When TaZr₂SiC₄ [P3m1] is calculated with rMS-RPBEl, the density of states within about 0.4 eV of the Fermi energy is 0.311 states/eV per atom.
When neutral H at an interstitial site in Mo₂Ta₃ [I4/mmm] (25-atom host supercell, Mo-rich regime) is calculated with PBEsol, the formation enthalpy is -0.38 eV.
We ran HSE06 on a S-on-O substitution (next to 1 Ge and 2 Zr) in TiZr₂GeO₈ [Cmmm] (sublattice concentration 1/32) and found that its a-axis lattice constant is 6.649 Å, its unit cell dimension b is 6.667 Å, its unit cell dimension c is 6.237 Å, its doped-site bond distance d_avg, averaged over the 3 nearest neighbours is 2.319 Å and its lattice volume change on a per-atom basis is 2.242 %.
When an I-on-Te substitution in Nb₅Te₄ [I4/m] (sublattice concentration 1/12) is calculated with PBEsol (remark: doubtful: it relaxed to a cell whose proportions differ from the given one's by over 8%), the density of states within about 0.4 eV of the Fermi energy is 0.653 states/eV per atom.
When RuCaB [P4/nmm] is calculated with HSE06, the density of states within about 0.4 eV of the Fermi energy is 0.373 states/eV per atom, the Hill-averaged shear modulus G_H is 31.07 GPa, the VRH-averaged elastic modulus E is 75.61 GPa, the elastic stiffness c13 is 4.50 GPa, the elastic stiffness c33 is 41.32 GPa and the elastic stiffness c44 is 9.41 GPa.
We ran PET-OMAD-S (machine-learned potential) on a neutral Zn antisite on the Hg site (site 1 of 2) in ZnHgSe₂ [P1] (32-site supercell, all Δμ = 0 relative to the elemental phases) and found that its formation enthalpy is -0.90 eV.
We ran MACE-MPA-0 (machine-learned potential) on GaNaSe₂ [I4̄2d] and found that its elastic stiffness c44 is 16.75 GPa, its maximum phonon frequency at Γ (simulation cell) is 231.0 1/cm, its VRH Poisson's ratio is 0.366, its longitudinal acoustic velocity (polycrystalline average) is 3.193 km s⁻¹, its polycrystalline shear wave velocity is 1.470 km s⁻¹ and its Debye characteristic temperature from elastic data is 163.9 K.
When the (11-20) surface of YRh2PdGa4 [R-3m] (8.4 Å film) is calculated with PET-MAD-S 1.6 (machine-learned potential), the surface energy is 1.46 J/m2.
When neutral H at an interstitial site in HgCd₄Te₅ [Cm] (30-site supercell, all Δμ = 0 relative to the elemental phases) is calculated with LDA (remark: doubtful: it includes the strain energy of another functional's geometry), the formation enthalpy is 0.91 eV.
We ran r2SCAN on the (111) surface plane of ReTl₂Cl₆ [Fm3̄m] (film 16.9 angstroms in thickness) (remark: not the ground state) and found that its ionization energy is 6.18 eV.
We ran HSE06 on NaCuF3 [Pnma] (remark: doubtful: two programs disagree under PBEsol) and found that its total magnetic moment per atom is 0.20 Bohr magnetons per atom.
When the (112̄0) surface plane of ReB2-type RuB₂ (film 8.7 angstroms in thickness) is calculated with v2-sregTM, the work function φ is 5.19 eV.